{"formula": "GaS", "sg": "R-3m, rhombohedral", "case": "2D form, 3 layers", "xc": "rev-vdW-DF2", "electron affinity [eV]": 4.21}